Simulation summary

SiMe3(NHSiMe3) adsorbed on fluorinated rutile SnO2(110), with 4.7 terminal F and 4.7 bridging F per nm², coverage 0.78 per nm², intact | rev-vdW-DF2//r²SCAN+rVV10 (remark: not checked against measurements; the gap nearly closes, so it's sensitive to the cell and method; depends on the slab's thickness) | adsorption energy E_ads (negative = exothermic) -1.17 eV
N2H4 adsorbed on Ru(0001) precovered with 1.3 hfac per nm², 1.59 nm² cell, hfac: hexafluoroacetylacetonate | rev-vdW-DF2 (remark: this method missed its lab check on clean surfaces) | E_ads (negative if bound) -2.49 eV
ZrCl4 adsorbed on α-quartz SiO2(10-10) with 7.6 vicinal silanols per nm², molecularly adsorbed at 0.76 per nm² | ωB97M-V//r²SCAN+rVV10 (remark: the same calculation in r2SCAN+rVV10 missed its lab check) | adsorption energy E_ads (negative = exothermic) -1.06 eV
SiMe3Cl adsorbed on AlN(0001), with three F for every four top Al atoms, coverage 1.00 per nm², intact | ωB97M-V//r²SCAN+rVV10 (remark: not checked against measurements; the slab has an unscreened polarization field; at best metastable, as a reacted form is lower in r2SCAN+rVV10; a bond of the surface opens) | adsorption energy E_ads (negative = exothermic) -1.68 eV
CoCp(CO)2 adsorbed on amorphous HfO2 with 6.7 F per nm², molecularly adsorbed at 0.84 per nm² | ωB97M-V//r²SCAN+rVV10 (remark: not checked against measurements; one small patch, and a learned potential made the glass; the surface is metastable, as it has a lower form) | adsorption energy E_ads (negative = exothermic) -1.30 eV
XeF2 adsorbed on Si(111), with one CH3 on each top Si atom, coverage 0.87 per nm², intact | rev-vdW-DF2//r²SCAN+rVV10 (remark: not checked against measurements; the gap nearly closes, so it's sensitive to the cell and method; at best metastable, as a reacted form is lower in r2SCAN+rVV10) | adsorption energy E_ads (negative = exothermic) -0.19 eV
SiH3Cl adsorbate on Co/Si-terminated CoSi(100) with a preadsorbed iPr-dad density of 0.6 nm⁻², 1.56 nm² cell, iPr-dad: 1,4-diisopropyl-1,4-diazabutadiene | optB88-vdW//rev-vdW-DF2 (remark: the same calculation in rev-vdW-DF2 missed its lab check on clean surfaces; it may split as it lands) | E_ads (negative if bound) -1.69 eV
WF6* on Si-terminated tetragonal WSi2(112) with H* preadsorbed at 7.2 nm⁻², surface cell area 1.24 nm² | RPBE//rev-vdW-DF2 (remark: the same calculation in rev-vdW-DF2 missed its lab check on clean surfaces; the layer rearranges into a higher form than its reference, and a lower one may exist) | E_ads (negative if bound) 0.21 eV | E_ads − E_ads(clean surface), positive if weaker 0.48 eV